| formula | symmetry | system | method | result |
|---|---|---|---|---|
| SiC4 | R3m | +2% biaxial strain in the (0001) plane, other dimensions held | GGA-PBE | energy relative to the unstrained structure 13.09 meV atom⁻¹; mean in-plane stress σ_∥ (positive = tensile) 13.45 GPa |
| beryllium hafnium titanium silicide (Be4HfTi3Si4) | P2/m | +3% shear, axes [010] and [001] | SevenNet-0 (machine-learned potential) | energy relative to the unstrained structure 3.920 meV atom⁻¹; shear stress component 3.124 GPa |
| indium aluminum nitride (InAlN2) | Pna21 | -1% strain applied along the [010] axis | MACE-MPA-0 (machine-learned potential) | energy relative to the unstrained structure 0.807 meV atom⁻¹; σ (uniaxial, tension positive) -2.001 GPa |
| alpha-CsPbBr3 | - | ε = -2.4% along [111], all other strain components zero | PBE+D3(BJ) | energy relative to the unstrained structure 2.122 meV atom⁻¹; σ (uniaxial, tension positive) -0.685 GPa |